Computed values

ωB97M-V//ωB97X-D3(BJ) run on gas-phase protolysis Hf(N(CH3)2)4 + CH3CH(CH3)OH → Hf(CH3CH(CH3)O)(N(CH3)2)3 + HN(CH3)2 (remark: this method missed its lab check on transition metals' reaction enthalpies) finished: enthalpy change of the reaction at 298 K = -76.0 kJ mol⁻¹, ΔG of reaction at 100 °C and 1 bar = -74.9 kJ mol⁻¹, ΔG of reaction at 200 °C and 1 bar = -74.2 kJ mol⁻¹, ΔG of reaction at 300 °C and 1 bar = -73.3 kJ mol⁻¹, ΔG of reaction at 400 °C and 1 bar = -72.4 kJ mol⁻¹
r2SCAN run on AlN (space group P6_3mc), periodically ordered alloy containing 1 C_N per 8 N lattice sites, wurtzite-type Al8N7C, charge-neutral Cm cell, uniaxial tensile stress along [0001] (remark: not checked against measurements; the structure may change to another form before the highest stress; the cell distorts with no load, and only one orientation of that was followed; earlier instabilities weren't tested) finished: engineering tensile strain at peak stress = 15.9 %, relative change in ideal tensile strength (ITS) compared with the undoped material = -5.8 %
RPBE//r²SCAN+rVV10 run on β-Si3N4(0001) surface with 6.0 NH2/nm² and 6.0 NH/nm², reaction N-H* + Cu(hfac)(vtms) → N-Cu(vtms)* + Hhfac (first ligand exchange; vtms = vinyltrimethylsilane), 1.50 nm² supercell (remark: not checked against measurements) finished: adsorption energy E_ads of the reactant (negative = exothermic) = 0.56 eV, final-state energy with the by-product desorbed, referenced to the isolated reactants = 1.60 eV, energy of the separated products relative to the separated reactants for the best site identified = 1.91 eV, energy of reaction with all products still adsorbed, relative to the isolated reactants = 2.01 eV, desorption energy of the gas-phase product = -0.42 eV
PBEsol on r²SCAN geometries run on single free layer of graphene, recoil ejection of C from the surface, recoil at 25° to the outward surface normal, random open azimuth, outermost C with 3 C-C bonds to the surface, 3.91 nm² periodic cell, 0 K (remark: the same calculation in r2SCAN missed its lab check on differences between elements' cohesive energies; may be of another electronic state than r2SCAN's) finished: energy required to fully detach neutral C without re-optimisation of any atomic positions = 16.23 eV
r2SCAN run on zinc-blende InP (space group F-43m), Nb on In's site, net spin 0 μB at charge +2 and 1 μB at charge +1 (remark: such values missed their lab check) finished: ΔE_rel at q = +2, initial geometry q = +1 = 0.13 eV, Huang–Rhys factor for lattice relaxation after the charge-state change +1 → +2, evaluated in charge state +2 = 5.5, effective vibrational quantum ħΩ at charge +2 along the generalized coordinate Q between charge states +2 and +1 = 22 meV, ΔE_rel at q = +1, initial geometry q = +2 = 0.13 eV, Huang–Rhys factor for lattice relaxation after the charge-state change +2 → +1, evaluated in charge state +1 = 5.5, effective vibrational quantum ħΩ at charge +1 along the generalized coordinate Q between charge states +2 and +1 = 22 meV
TASK on r²SCAN geometries run on F-43m InP host with mercury incorporated at 1.56% of the indium lattice positions (3.1×10²⁰ cm⁻³), neutral dopants in a periodic supercell, lattice constants fixed at the undoped r2SCAN+rVV10 values, without SOC (remark: the same calculation in HSE06 missed its lab check) finished: calculated bandgap shift upon doping, measured between the host-like band edges = -0.072 eV
RPBE on r²SCAN geometries run on initially bare Al(111), then modified (added Br: 3.6 per nm²), recoil ejection of AlBr from the surface, kick along the outward normal to the group AlBr as a whole, which has 6 Al-Al bonds to the surface and whose Al lies 2.35 Å below the highest atom, 0.83 nm² cell at 0 K (remark: the same calculation in r2SCAN missed its lab check on differences between elements' cohesive energies) finished: energy cost of removing a neutral AlBr group with both fragment and surface held rigid = 1.83 eV
DLPNO-CCSD(T)/CBS//B3LYP-D4 plus ωB97M-V/SMD solvation run on Si cluster model SiH(SiH3)F-H undergoing Si-H oxidation by aqueous HO2⁻, stepwise oxidation mechanism, 3 additional explicit waters, etchant concentration 1 mol/L (remark: this method missed its lab check; the change with temperature is unreliable) finished: log10 of the per-bond transition state theory rate in s⁻¹ at 80 °C in 1 M etchant = 5.5